Calculated properties

## reaction RuCp2* + O* → Ru(cyclo[CCHCHCHCH])(Cp)* + OH* on Ru(0001)
RPBE//rev-vdW-DF2 results
activation energy relative to the separately adsorbed reactants: 0.81 eV

## Sr/F co-substituted anatase TiO2 with 1 Sr on the Ti sublattice and 2 F on the O sublattice per 8 f.u., lowest-energy configuration in the search, zero-stress geometry, symmetry P-42m
r²SCAN+rVV10 results
remark: not checked against measurements
min(a, b, c): 3.788 angstrom
length of the second-longest cell vector: 3.788 angstrom
longest unit-cell edge: 10.514 angstrom
V_f.u.: 37.71 Å^3
largest deviation of an atom from its ideal position: 0.88 angstrom

## I [Immm], structure optimized with r2SCAN, axes chosen so that c > b > a
HSE06 + Boltzmann transport with a constant mean free path results
remark: the same calculation in r2SCAN missed its lab check; without dispersion, so weakly bound layers or chains may lie too far apart; the lattice has imaginary phonons at 295 K in one or more functionals; a component's sign depends on the scattering that is assumed; so anisotropic that a polycrystal's value can lie far from the mean; numerically unsure, as it hardly conducts in one direction
normal Hall coefficient at 295 K (low field along a, negative for n-type conduction): 13.5 ×10⁻¹⁰ m³/C
initial slope dρ_H/dB of the ordinary Hall resistivity for B ∥ b at 295 K (negative if electron-like): -0.310 ×10⁻¹⁰ m³/C
weak-field ordinary Hall constant at 295 K for a c-axis field (positive if hole-like): 2.48 ×10⁻¹⁰ m³/C
direction-averaged initial slope dρ_H/dB of the ordinary Hall resistivity at 295 K (negative if electron-like): 5.22 ×10⁻¹⁰ m³/C

## 180° domain wall on the (10-10) plane in wurtzite Al0.741Mg0.130Ti0.130N, IDB* boundary (zigzag), random-alloy model with 216 sites, one configuration only
LDA on r²SCAN+rVV10 geometries results
remark: not checked against measurements
E_DW: 190 mJ/m²
mean areal energy barrier for flat-wall motion over one step: 355 mJ/m²

## amorphous In-Ga-Zn oxide (In:Ga:Zn = 5:1:6), Zn atom (bonded to 4 O at 1.93 to 2.01 Å) (the lower in coupling of 2 such), defect-free, quenched sample 1
r2SCAN results
remark: such values missed their lab check; a learned potential made the glass
⁶⁷Zn NQCC (C_Q): -11.0 MHz
asymmetry parameter of the nuclear quadrupole interaction: 0.66

## Si-I, Co_i, charge +1, spin 1, about Td symmetry, nucleus: Si with 4 Si at 2.35 to 2.39 Å and 1 Co at 2.43 Å, 2.43 Å from the atom with the most spin, mean of 4 alike
r²SCAN on HSE06 geometries results
atomic spin population (Voronoi partitioning): 0.048 electrons

## CH3CH* → CH3C* + H* on HfSi(210)
non-spin-polarized r²SCAN+rVV10//rev-vdW-DF2 in VASP results
remark: the same calculation in rev-vdW-DF2 missed its lab check; these minima needn't be the lowest
forward reaction barrier relative to the local minimum directly before the TS: 1.157 eV
intrinsic reverse barrier from the local minimum adjoining the transition state on the product side: 0.787 eV

## clean (0001) face of Al2O3 in the alpha phase, Cl atom (in CH3Cl2Si; bonded to Si) of reacted SiMeCl3 (split into CH3Cl2Si (on Al and O) and Cl (on Al)), coverage 0.73 × 10¹⁴ cm⁻²
HSE06 ΔSCF on r²SCAN+rVV10 geometries results
remark: its lab check passed, but had no case like this; other products may be lower
Cl 2p3/2 core ionization energy (relative to the vacuum level of the surface with no adsorbate, calibrated using one experimental peak): 204.89 eV

## SiO2 (amorphous, densified), one CH4 molecule, closest guest–host pair H···O at 1.99 Å, in one cell's bottleneck, bounded by a ring of 7 Si plus 7 O and centred 1.84 Å from the nearest atom of the glass without the guest
r²SCAN+rVV10 results
remark: not checked against measurements; the glass is a bond-switching model
gas permeation barrier, taken as the maximum insertion energy along the easiest path through the glass with respect to the free gas: 3.42 eV
E_a for diffusion (highest transition state on the easiest route through the glass vs. the most stable site): 3.02 eV
zero-point energy (ZPE) correction to the energy barrier for permeation: 0.21 eV

## reaction [RuOF3(OH)(H2O)] + HF ⇌ [RuOF4(H2O)] + H2O in aqueous solution
PBE0-D3(BJ)/SMD//B3LYP-D4 with 12 explicit outer waters results
remark: not checked against measurements, and ωB97M-V/SMD's mean absolute error on binding constants is 1.8 log units; a closed shell was kept, though an open one is lower; spin-contaminated
log K at 25 °C: -7.0

## W(110) with a terrace F density of 3.5 per nm², etch step *WF3 + *F → WF4(g) (the W is an adatom, and takes F from the terrace), 1.13 nm² surface cell
rev-vdW-DF2//r²SCAN+rVV10 results
remark: not checked against measurements
surface reaction energy before product desorption: 0.22 eV

## gas-phase reaction Al(iPr-amd)(C2H5)2 → AlH(iPr-amd)(C2H5) + C2H4, iPr-amd: N,N'-diisopropylacetamidinate
PBE0-D3(BJ) results
remark: the same calculation in ωB97M-V missed its lab check
enthalpy change for the reaction at 298 K: 136.2 kJ mol⁻¹
reaction entropy ΔS at T = 298 K and p = 1 bar: 155 J/(mol K)

## pristine CoSi2(111) terminated by a complete Si–Co–Si triple layer, surface Co atom (bonded to 7 Si, and to Sn of the adsorbate; 0.3 Å below the adsorbate-free surface's top heavy atom) beside intact adsorbed Sn(NMe2)4, coverage 0.91 × 10¹⁴ cm⁻²
RPBE ΔSCF on r²SCAN+rVV10 geometries results
remark: its lab check passed, but had no case like this; partly dissociated, with a bond stretched by over 18%; its calibration, in a metal, may not carry over; at best metastable, as a reacted form is lower
Co 2p3/2 BE (vs. E_F, one-point calibration to experiment): 778.51 eV

## amorphous-phase InGaZnO4, O atom (bonded to 2 In, 1 Ga and 1 Zn at 1.86 to 2.51 Å), no defects, quench #4
LAK on r²SCAN geometries results
remark: such values missed their lab check; a learned potential made the glass
¹⁷O quadrupole coupling constant (C_Q): -2.77 MHz

## the reaction Hf(N(CH3)2)3(NH2)* → Hf(N(CH3)2)2(NH2)* + N(CH3)2* on Hf/N-terminated HfN(100)
RPBE//rev-vdW-DF2 results
E_TS − E_IS, with the adsorbed reactant as initial state: 1.06 eV

## reaction cyclo[C(CCH)CCHCHCHCH]* → cyclo[C(C)CCHCHCHCH]* + CH* on Mo(110) precovered with 10.7 O per nm², surface cell area 1.12 nm²
harmonic transition-state theory on rev-vdW-DF2 results
remark: this method missed its lab check on clean surfaces' barriers; the layer has a lower arrangement that the search missed; the barrier may be too high, as the path starts above the reactants' lowest state; the layer rearranges into a higher form than its reference, and a lower one may exist
base-10 logarithm of the per-site reverse rate constant in s⁻¹ at 300 °C and unit coverages: -0.9